First-principles data

Q: What does r2SCAN+rVV10 give for the band of the antisymmetric deformation of CH3 bonded to Si (6 modes per cell) at the reacting site before the step O-SiMe3* + MgCp2 → O-Mg(C5H5)* + Si(C5H5)Me3 (earlier: SiMe3(NMe2) binds at O-H and loses NMe2 as HNMe2) on Q³ α-cristobalite SiO$_{2}$(101) surface (4.9 SiOH nm⁻²) (cell covering 1.6 square nanometres) (remark: such values missed their lab check in r2SCAN+rVV10)?
A: The harmonic wavenumber (intensity-weighted mean) is 1455 cm-1 and the harmonic wavenumber with D in place of H is 1049 cm-1.